PBEsol run on ordered ZnSe0.25S0.25Te0.5 (space group No. 111) finished: ΔH_mix relative to Zn2SeTe (P-4m2) and Zn2STe (P-4m2) = 1.246 meV atom⁻¹